Computed values

r²SCAN predicts that an O atom (neighbours Ga at 1.79 Å (which has 4 O), Ga at 1.82 Å (4 O), In at 2.55 Å (4 O); 2.3 Å from the defect) at an O vacancy (charge 0; the missing O was bonded to 2 In and 1 Ga; nearest metals In at 1.0 Å, In at 2.2 Å, Ga at 2.9 Å, Ga at 3.4 Å and Zn at 3.7 Å) in InGaZnO4 (amorphous, quench rate = 270 K/ps) (remark: such values missed their lab check; a learned potential made the glass; the structure isn't a minimum in HSE06) has a ¹⁷O quadrupolar coupling constant C_Q of -5.93 MHz and a η (EFG) of 0.55.

LAK on r2SCAN geometries predicts that an O atom (bonded to 4 In at 2.13 to 2.39 Å) in amorphous phase of In-Ga-Zn-O with 3:1:2 cation stoichiometry (defect-free quenched configuration #1) (remark: such values missed their lab check; a learned potential made the glass) has a ¹⁷O quadrupolar coupling constant C_Q of -2.01 MHz.

LAK on r2SCAN geometries gives an O atom (bonded to 1 In and 3 Zn at 1.90 to 2.22 Å) in amorphous In-Zn oxide (In:Zn = 1:5) (defect-free, quenched sample 1) (remark: such values missed their lab check; a learned potential made the glass; the sign means little, as η is near 1) a ¹⁷O quadrupolar coupling constant C_Q of 2.80 MHz.

HSE06 on r2SCAN geometries predicts that an O atom (bonded to 3 In and 1 Ga; 3.60 Å from the defect) at interstitial H (charge +1; as a hydroxyl; nearest metals Zn at 2.5 Å, Ga at 2.5 Å, In at 2.6 Å, Ga at 2.7 Å and In at 2.8 Å) in amorphous phase of In-Ga-Zn-O with 2:1:1 cation stoichiometry (remark: such values missed their lab check; a learned potential made the glass) has a ¹⁷O quadrupolar coupling constant C_Q of -2.67 MHz.